First-principles data

With HSE06, we obtain for the orthorhombic BiPd3 (100) surface [Pmma, No. 51] (11.7 Å thick film) an average DOS within approximately ±0.2 eV of the Fermi level of 0.374 states/eV per atom.
With PBEsol, we obtain for the (10-11) surface of Pd8AuSn6 [R-3] (12.4 Å film) an average DOS within approximately ±0.2 eV of the Fermi level of 0.444 states/eV per atom.
Calculations on the (001) surface of cubic vanadium (V) [Fd-3m, No. 227] (8.0 Å thick film) with AM05 yield an average DOS within approximately ±0.2 eV of the Fermi level of 1.194 states/eV per atom.
With HSE06, we obtain for the rhombohedral AlPdSrBa (11-20) surface [R3m, No. 160] (8.8 Å thick film) an average DOS within approximately ±0.2 eV of the Fermi level of 0.820 states/eV per atom.